According to GGA-PBE, a (110)-oriented B2 BeCo surface (7.3 Å film) has a density of states within about 0.2 eV of the Fermi level of 1.037 states/eV per atom, a spin polarisation near the Fermi level of -57.67 % and a largest spin moment on one atom of 1.038 μB.

According to GGA-PBEsol, Ba2N [R-3m, No. 166] has a density of states within about 0.2 eV of the Fermi level of 0.662 states/eV per atom and a mean Fermi velocity of 2.780 10⁵ m/s.